DFT results

Formula & Symmetry & Case & Method & Remark & Result & observed \\
\hline
SrSn2Bi & Cmcm, orthorhombic & neutral bismuth vacancy, Bi-rich & r²SCAN+rVV10 & - & E_f 0.38 eV & - \\
RaBa4O5 & P63/mmc & - & r²SCAN+rVV10 & - & ΔEf -2.77 eV/atom & - \\
Ba2CdN2(110) surface & I4/mmm, tetragonal & - & r2SCAN & - & γ_surf 0.39 J/m² & - \\
Ac2AsSe & P4/mmm, tetragonal & - & r2SCAN & - & mean atomic volume 32.4 A^3/atom & - \\
Tl2OsO6 & P4_2/mnm, tetragonal & - & PBE0 & - & calculated bandgap energy 1.73 eV & - \\
Ge2NbOF7(11-1) surface & Pc, monoclinic & - & r²SCAN+rVV10 & perhaps lowered by a distortion & γ_surf 0.19 J/m² & - \\
B8 barium oxide & - & - & PBEsol & - & Wulff-averaged surface energy 0.63 J/m²; dominant facet family's share of the equilibrium crystal shape (ECS) area 43 %; equilibrium morphology flatness 1; elongation of the equilibrium crystal shape 1; particle sphericity from the Wulff construction 0.96; formation energy of a 5 nm nanoparticle -2.496 eV/atom & - \\
LiGdMg2Mo6O16 & P3m1, trigonal & - & r²SCAN+U & - & mass density 5.75 g/cc; decomposition energy (negative if stable) 95 meV/atom & - \\
bismuth monoxide & R-3m, rhombohedral & - & r²SCAN+rVV10 & - & ΔEf -0.74 eV/atom & BiO (phase not stated): formation enthalpy -208.6 kJ/mol, or -1.081 eV/atom (298 K) \\
B2S3 & Cm & - & vdW-DF3-opt2 & - & mass density 2.23 g/cc; decomposition energy (negative if stable) 73 meV/atom & B2S3 (amorphous): density 1.55 g/cm³ (298 K) \\
LiSc2Zr3Pt4AuPb2Sn3 & I-4m2 & - & HSE06 with spin-orbit coupling & - & calculated bandgap energy 0.82 eV & - \\
BaMg2CdAl2Ge2O10F2 & C2, monoclinic & - & derived from a search for surface states (r²SCAN) & - & fraction of the bulk semilocal band gap retained at the surface 98 % & - \\
MgNiIn4Al4F30 & P-1, triclinic & - & r²SCAN+rVV10 & - & compression modulus 42 GPa & - \\
ZnGe2I6 & P-3m1, trigonal & - & r2SCAN & - & ΔEf -0.39 eV/atom & - \\
Ba11Hf5S23 & P-1, triclinic & - & r²SCAN+rVV10 & - & mass density 4.86 g/cc; decomposition energy (negative if stable) 28 meV/atom; cohesive energy per atom 5.44 eV/atom & - \\
ReCoSi(210) surface & Pnma, orthorhombic & slab: large & r2SCAN & - & r²SCAN adsorption energy of H2O -0.84 eV; r²SCAN adsorption energy of NH3 -1.35 eV; r2SCAN adsorption energy difference (H2O minus NH3) 0.51 eV & - \\